Relaxed structures from a DFT study of SiH2N(CH3)2 adsorbed on Co/Si-terminated CoSi2(110)

They can include metastable forms and reference structures, such as a clean host or a free molecule. Learned potentials proposed many of the starting structures, and made any amorphous part.

A slab (C2Co30H8NSi61), relaxed in rev-vdW-DF2 with the first 54 atoms held:
102
Lattice="11.3475 0 0 -3.7825 10.6985 0 0 0 25" pbc="T T F"
Co 0 0 6
Si 6.935 0.446 6
Si 9.456 1.337 6
Co 5.043 1.783 6
Si 0.63 2.229 6
Si 3.152 3.12 6
Co -1.261 3.566 6
Si 5.674 4.012 6
Si 8.195 4.904 6
Co 3.783 5.349 6
Si -0.63 5.795 6
Si 1.891 6.687 6
Co -2.522 7.132 6
Si 4.413 7.578 6
Si 6.935 8.47 6
Co 2.522 8.915 6
Si -1.891 9.361 6
Si 0.63 10.253 6
Si 1.261 0.446 7.891
Co 8.195 0.892 7.891
Si 3.783 1.337 7.891
Si 6.304 2.229 7.891
Co 1.891 2.675 7.891
Si 8.826 3.12 7.891
Si 0 4.012 7.891
Co 6.935 4.458 7.891
Si 2.522 4.904 7.891
Si 5.043 5.795 7.891
Co 0.63 6.241 7.891
Si 7.565 6.687 7.891
Si -1.261 7.578 7.891
Co 5.674 8.024 7.891
Si 1.261 8.47 7.891
Si 3.782 9.361 7.891
Co -0.63 9.807 7.891
Si 6.304 10.253 7.891
Co 0 0 9.783
Si 6.935 0.446 9.783
Si 9.456 1.337 9.783
Co 5.043 1.783 9.783
Si 0.63 2.229 9.783
Si 3.152 3.12 9.783
Co -1.261 3.566 9.783
Si 5.674 4.012 9.783
Si 8.195 4.904 9.783
Co 3.783 5.349 9.783
Si -0.63 5.795 9.783
Si 1.891 6.687 9.783
Co -2.522 7.132 9.783
Si 4.413 7.578 9.783
Si 6.935 8.47 9.783
Co 2.522 8.915 9.783
Si -1.891 9.361 9.783
Si 0.63 10.253 9.783
Co 8.193 0.907 11.611
Co 1.875 2.685 11.624
Co 6.96 4.451 11.642
Co 5.659 8.026 11.631
Si 1.243 0.455 11.688
Si 3.783 1.367 11.697
Si 6.293 2.226 11.703
Si 2.549 4.894 11.709
Si 5.046 5.781 11.693
Co 0.624 6.208 11.667
Si 7.556 6.704 11.66
Si -1.257 7.581 11.667
Si 1.27 8.449 11.687
Si 3.77 9.376 11.697
Co -0.618 9.817 11.676
Si 6.303 10.256 11.681
Si 8.862 3.128 11.751
Si -0.041 3.975 11.752
Si 5.729 4.034 13.549
Si -0.676 5.773 13.497
Si 1.927 6.685 13.526
Co 8.823 7.131 13.517
Si 4.444 7.567 13.539
Si 6.916 8.472 13.537
Si -1.963 9.347 13.486
Si 0.699 10.282 13.494
Co 11.325 0.02 13.556
Si 6.979 0.471 13.581
Si 9.376 1.246 13.557
Co 5.039 1.812 13.57
Si 0.706 2.226 13.576
Si 3.092 3.086 13.584
Si 8.109 4.937 13.577
Co 3.805 5.322 13.579
Co 2.529 8.909 13.558
Co 10.099 3.495 13.765
H -0.976 3.35 15.332
Si 8.726 3.718 15.563
H 7.859 2.612 16.054
H -0.561 5.591 16.432
H -1.878 6.796 16.483
N 8.898 4.784 16.908
C -1.487 5.869 16.955
H 7.175 5.92 17.434
H 7.045 4.159 17.704
C 7.73 5.016 17.752
H -1.238 6.1 18.005
H 8.043 5.156 18.8

A slab (C2Co30H8NSi61), relaxed in rev-vdW-DF2 with the first 54 atoms held:
102
Lattice="11.3475 0 0 -3.7825 10.6985 0 0 0 25" pbc="T T F"
Co 0 0 6
Si 6.935 0.446 6
Si 9.456 1.337 6
Co 5.043 1.783 6
Si 0.63 2.229 6
Si 3.152 3.12 6
Co -1.261 3.566 6
Si 5.674 4.012 6
Si 8.195 4.904 6
Co 3.783 5.349 6
Si -0.63 5.795 6
Si 1.891 6.687 6
Co -2.522 7.132 6
Si 4.413 7.578 6
Si 6.935 8.47 6
Co 2.522 8.915 6
Si -1.891 9.361 6
Si 0.63 10.253 6
Si 1.261 0.446 7.891
Co 8.195 0.892 7.891
Si 3.783 1.337 7.891
Si 6.304 2.229 7.891
Co 1.891 2.675 7.891
Si 8.826 3.12 7.891
Si 0 4.012 7.891
Co 6.935 4.458 7.891
Si 2.522 4.904 7.891
Si 5.043 5.795 7.891
Co 0.63 6.241 7.891
Si 7.565 6.687 7.891
Si -1.261 7.578 7.891
Co 5.674 8.024 7.891
Si 1.261 8.47 7.891
Si 3.782 9.361 7.891
Co -0.63 9.807 7.891
Si 6.304 10.253 7.891
Co 0 0 9.783
Si 6.935 0.446 9.783
Si 9.456 1.337 9.783
Co 5.043 1.783 9.783
Si 0.63 2.229 9.783
Si 3.152 3.12 9.783
Co -1.261 3.566 9.783
Si 5.674 4.012 9.783
Si 8.195 4.904 9.783
Co 3.783 5.349 9.783
Si -0.63 5.795 9.783
Si 1.891 6.687 9.783
Co -2.522 7.132 9.783
Si 4.413 7.578 9.783
Si 6.935 8.47 9.783
Co 2.522 8.915 9.783
Si -1.891 9.361 9.783
Si 0.63 10.253 9.783
Co 8.193 0.888 11.607
Co 1.879 2.682 11.646
Co 6.944 4.458 11.615
Co 5.685 8.024 11.611
Si 1.24 0.465 11.693
Si 3.78 1.352 11.684
Si 6.315 2.235 11.658
Si 8.833 3.111 11.701
Si -0.023 4 11.709
Si 2.535 4.903 11.688
Si 5.042 5.793 11.69
Co 0.621 6.231 11.663
Si 7.557 6.681 11.684
Si -1.268 7.561 11.695
Si 1.269 8.458 11.691
Si 3.795 9.359 11.676
Si 6.296 10.251 11.7
Co -0.612 9.812 11.797
Si -2.089 9.313 13.404
Si 6.961 0.455 13.536
Co 5.081 1.814 13.5
Si 0.624 2.221 13.522
Si 3.182 3.121 13.513
Si 5.711 4.042 13.541
Si -0.678 5.767 13.517
Si 1.927 6.691 13.503
Co 8.781 7.098 13.545
Co 11.283 0.017 13.568
Si 9.338 1.315 13.587
Co 10.067 3.535 13.583
Si 8.144 4.856 13.559
Co 3.796 5.353 13.561
Si 4.479 7.58 13.559
Si 6.851 8.436 13.601
Co 2.576 8.879 13.563
Si 0.722 10.275 13.686
H -0.425 8.16 15.674
Si 2.259 9.23 15.739
N 0.536 10.06 15.683
H 4.971 1.353 16.054
H -1.492 9.543 16.077
H 3.209 1.087 16.242
C -0.483 9.119 16.208
C 4.204 0.648 16.413
H 3.042 10.24 16.529
H 2.02 8.098 16.698
H -0.305 8.945 17.282
H 4.354 0.474 17.491

A slab (C2Co30H8NSi61), relaxed in rev-vdW-DF2 with the first 54 atoms held:
102
Lattice="11.3475 0 0 -3.7825 10.6985 0 0 0 25" pbc="T T F"
Co 0 0 6
Si 6.935 0.446 6
Si 9.456 1.337 6
Co 5.043 1.783 6
Si 0.63 2.229 6
Si 3.152 3.12 6
Co -1.261 3.566 6
Si 5.674 4.012 6
Si 8.195 4.904 6
Co 3.783 5.349 6
Si -0.63 5.795 6
Si 1.891 6.687 6
Co -2.522 7.132 6
Si 4.413 7.578 6
Si 6.935 8.47 6
Co 2.522 8.915 6
Si -1.891 9.361 6
Si 0.63 10.253 6
Si 1.261 0.446 7.891
Co 8.195 0.892 7.891
Si 3.783 1.337 7.891
Si 6.304 2.229 7.891
Co 1.891 2.675 7.891
Si 8.826 3.12 7.891
Si 0 4.012 7.891
Co 6.935 4.458 7.891
Si 2.522 4.904 7.891
Si 5.043 5.795 7.891
Co 0.63 6.241 7.891
Si 7.565 6.687 7.891
Si -1.261 7.578 7.891
Co 5.674 8.024 7.891
Si 1.261 8.47 7.891
Si 3.782 9.361 7.891
Co -0.63 9.807 7.891
Si 6.304 10.253 7.891
Co 0 0 9.783
Si 6.935 0.446 9.783
Si 9.456 1.337 9.783
Co 5.043 1.783 9.783
Si 0.63 2.229 9.783
Si 3.152 3.12 9.783
Co -1.261 3.566 9.783
Si 5.674 4.012 9.783
Si 8.195 4.904 9.783
Co 3.783 5.349 9.783
Si -0.63 5.795 9.783
Si 1.891 6.687 9.783
Co -2.522 7.132 9.783
Si 4.413 7.578 9.783
Si 6.935 8.47 9.783
Co 2.522 8.915 9.783
Si -1.891 9.361 9.783
Si 0.63 10.253 9.783
Co 6.948 4.447 11.608
Co 0.625 6.228 11.625
Co 5.672 8.014 11.624
Si 1.267 0.439 11.667
Co 8.216 0.92 11.679
Si 3.773 1.344 11.679
Si 6.288 2.234 11.693
Co 1.856 2.694 11.678
Si 2.531 4.924 11.696
Si 5.043 5.779 11.697
Si 7.573 6.685 11.686
Si -1.267 7.562 11.689
Si 1.281 8.451 11.693
Si 3.783 9.365 11.683
Co -0.62 9.799 11.656
Si 6.308 10.226 11.662
Si 8.872 3.145 11.781
Si -0.065 4.027 11.759
Si 6.911 0.425 13.5
Si 0.552 2.207 13.472
Si 3.191 3.145 13.502
Si 8.072 4.913 13.539
Si 4.464 7.597 13.537
Si -1.934 9.327 13.499
Si 0.658 10.255 13.516
Co 7.564 10.687 13.514
Si 9.434 1.28 13.578
Co 5.027 1.787 13.553
Si 5.711 4.041 13.565
Co 3.785 5.364 13.567
Si -0.548 5.865 13.568
Si 1.858 6.665 13.572
Co 8.834 7.094 13.562
Si 6.924 8.444 13.552
Co 2.537 8.894 13.561
Co -1.281 3.67 13.806
Si 8.895 2.186 15.697
H 7.525 2.724 15.922
N 10.024 3.587 15.931
H 0.37 2.311 16.167
H 8.455 4.994 16.241
H 0.7 4.052 16.379
H -1.247 5.628 16.5
C -0.031 3.251 16.57
C 9.448 4.75 16.638
H 9.255 1.196 16.771
H -0.167 3.134 17.66
H 9.362 4.535 17.718

A slab (C2Co30H8NSi61), relaxed in rev-vdW-DF2 with the first 54 atoms held:
102
Lattice="11.3475 0 0 -3.7825 10.6985 0 0 0 25" pbc="T T F"
Co 0 0 6
Si 6.935 0.446 6
Si 9.456 1.337 6
Co 5.043 1.783 6
Si 0.63 2.229 6
Si 3.152 3.12 6
Co -1.261 3.566 6
Si 5.674 4.012 6
Si 8.195 4.904 6
Co 3.783 5.349 6
Si -0.63 5.795 6
Si 1.891 6.687 6
Co -2.522 7.132 6
Si 4.413 7.578 6
Si 6.935 8.47 6
Co 2.522 8.915 6
Si -1.891 9.361 6
Si 0.63 10.253 6
Si 1.261 0.446 7.891
Co 8.195 0.892 7.891
Si 3.783 1.337 7.891
Si 6.304 2.229 7.891
Co 1.891 2.675 7.891
Si 8.826 3.12 7.891
Si 0 4.012 7.891
Co 6.935 4.458 7.891
Si 2.522 4.904 7.891
Si 5.043 5.795 7.891
Co 0.63 6.241 7.891
Si 7.565 6.687 7.891
Si -1.261 7.578 7.891
Co 5.674 8.024 7.891
Si 1.261 8.47 7.891
Si 3.782 9.361 7.891
Co -0.63 9.807 7.891
Si 6.304 10.253 7.891
Co 0 0 9.783
Si 6.935 0.446 9.783
Si 9.456 1.337 9.783
Co 5.043 1.783 9.783
Si 0.63 2.229 9.783
Si 3.152 3.12 9.783
Co -1.261 3.566 9.783
Si 5.674 4.012 9.783
Si 8.195 4.904 9.783
Co 3.783 5.349 9.783
Si -0.63 5.795 9.783
Si 1.891 6.687 9.783
Co -2.522 7.132 9.783
Si 4.413 7.578 9.783
Si 6.935 8.47 9.783
Co 2.522 8.915 9.783
Si -1.891 9.361 9.783
Si 0.63 10.253 9.783
Co 1.905 2.664 11.615
Co 0.621 6.253 11.609
Co 5.665 8.024 11.648
Co -0.62 9.809 11.611
Si 1.259 0.434 11.693
Co 8.188 0.877 11.65
Si 3.786 1.328 11.692
Si 6.301 2.209 11.69
Si 8.833 3.106 11.685
Si 0.018 4.016 11.656
Si 2.502 4.903 11.681
Si 5.019 5.809 11.698
Si 7.565 6.7 11.691
Si -1.259 7.592 11.678
Si 1.269 8.473 11.713
Si 3.761 9.35 11.713
Si 6.315 10.257 11.689
Co 6.952 4.469 11.801
Si 5.485 3.942 13.407
Si 6.913 0.438 13.523
Si 9.489 1.349 13.512
Si 0.671 2.22 13.534
Co -1.207 3.566 13.496
Co 3.708 5.357 13.547
Si -0.61 5.813 13.535
Si 4.388 7.577 13.524
Si 6.942 8.471 13.515
Co 5.014 1.741 13.56
Si 3.078 3.089 13.587
Si 1.786 6.67 13.583
Co -2.509 7.2 13.565
Co 2.5 8.903 13.591
Si -1.828 9.406 13.569
Si 0.558 10.207 13.579
Co -3.771 10.691 13.563
Si 8.285 4.943 13.688
N 8.009 4.991 15.684
H 6.054 5.837 15.689
Si 8.801 6.731 15.74
H 9.789 3.885 16.049
H 6.121 4.088 16.073
H 8.27 2.955 16.242
C 6.625 5.058 16.212
C 8.751 3.932 16.411
H -1.304 6.458 16.54
H 7.883 7.448 16.689
H 6.654 5.297 17.288
H 8.758 4.162 17.489

A slab (C2Co30H8NSi61), relaxed in rev-vdW-DF2 with the first 54 atoms held:
102
Lattice="11.3475 0 0 -3.7825 10.6985 0 0 0 25" pbc="T T F"
Co 0 0 6
Si 6.935 0.446 6
Si 9.456 1.337 6
Co 5.043 1.783 6
Si 0.63 2.229 6
Si 3.152 3.12 6
Co -1.261 3.566 6
Si 5.674 4.012 6
Si 8.195 4.904 6
Co 3.783 5.349 6
Si -0.63 5.795 6
Si 1.891 6.687 6
Co -2.522 7.132 6
Si 4.413 7.578 6
Si 6.935 8.47 6
Co 2.522 8.915 6
Si -1.891 9.361 6
Si 0.63 10.253 6
Si 1.261 0.446 7.891
Co 8.195 0.892 7.891
Si 3.783 1.337 7.891
Si 6.304 2.229 7.891
Co 1.891 2.675 7.891
Si 8.826 3.12 7.891
Si 0 4.012 7.891
Co 6.935 4.458 7.891
Si 2.522 4.904 7.891
Si 5.043 5.795 7.891
Co 0.63 6.241 7.891
Si 7.565 6.687 7.891
Si -1.261 7.578 7.891
Co 5.674 8.024 7.891
Si 1.261 8.47 7.891
Si 3.782 9.361 7.891
Co -0.63 9.807 7.891
Si 6.304 10.253 7.891
Co 0 0 9.783
Si 6.935 0.446 9.783
Si 9.456 1.337 9.783
Co 5.043 1.783 9.783
Si 0.63 2.229 9.783
Si 3.152 3.12 9.783
Co -1.261 3.566 9.783
Si 5.674 4.012 9.783
Si 8.195 4.904 9.783
Co 3.783 5.349 9.783
Si -0.63 5.795 9.783
Si 1.891 6.687 9.783
Co -2.522 7.132 9.783
Si 4.413 7.578 9.783
Si 6.935 8.47 9.783
Co 2.522 8.915 9.783
Si -1.891 9.361 9.783
Si 0.63 10.253 9.783
Co 8.187 0.877 11.645
Co 6.939 4.47 11.62
Co 0.636 6.256 11.626
Co 5.665 8.033 11.611
Si 1.262 0.434 11.688
Si 3.78 1.345 11.669
Si 6.303 2.253 11.66
Co 1.875 2.678 11.672
Si 8.828 3.116 11.689
Si -0.023 4.034 11.698
Si 2.528 4.92 11.687
Si 5.035 5.795 11.684
Si 7.568 6.701 11.703
Si -1.271 7.556 11.705
Si 1.318 8.459 11.747
Si 3.754 9.352 11.748
Co -0.603 9.79 11.686
Si 6.314 10.249 11.701
Si 9.432 1.339 13.545
Co 5.054 1.795 13.521
Si 0.572 2.211 13.506
Si 3.211 3.145 13.49
Si 5.696 4.043 13.548
Si 8.13 4.88 13.55
Si -1.942 9.336 13.503
Si 0.716 10.277 13.476
Si 6.993 0.538 13.581
Co 10.064 3.585 13.565
Co 3.78 5.373 13.559
Si -0.582 5.812 13.579
Si 1.835 6.634 13.576
Co 8.825 7.111 13.577
Si 4.527 7.553 13.556
Si 6.882 8.427 13.581
Co 7.562 10.685 13.566
Co 2.561 8.856 13.759
H 2.444 8.569 15.326
Si 3.481 9.893 15.563
H 4.849 9.582 16.06
H 0.696 10.029 16.424
H 4.731 1.099 16.467
C 5.015 0.136 16.945
N 2.666 10.606 16.907
H 7.055 1.885 17.418
H 8.272 0.609 17.706
C 7.198 0.836 17.746
H 4.671 0.162 17.994
H 6.863 0.754 18.793
